Simulation summary

| Compound | Symmetry | Method | Heat of formation [eV/atom] |
|---|---|---|---|
| Sc₃CoGe₃ | No. 12 | r2SCAN meta-GGA | -0.80 |